DFT results

hexagonal germanium(IV) oxide, silicon dopant on a germanium site next to a fluorine dopant on an oxygen site, charge +1, C1 symmetry, local vibrational mode: the 5th highest of 9, in a phonon gap by r2SCAN meta-GGA (remark: its lab check passed, but had no case like this) -> harmonic frequency 661 cm^-1, harmonic wavenumber for ²⁸Si → ³⁰Si isotopic substitution at the Si atom of the defect 654 cm^-1